Compound & Case & Method & Distance between the initial and final positions of the primary knock-on atom (PKA) [angstrom] \\
\hline
InGaZnO4 & recoiling O atom, layered, Ga/Zn-ordered structure, axes b < a < c, bonded to 2 Ga and 2 Zn, 182-atom cell at 0 K, kicked about 3° off the line of one of its bonds, away from that neighbour, 62° from pointing at a bonded neighbour, 102° from the c axis, on a line that passes 1.0 Å from the O atom 4.2 Å ahead, one trajectory after a recoil of 15.7 eV & r²SCAN molecular dynamics & 3.6 \\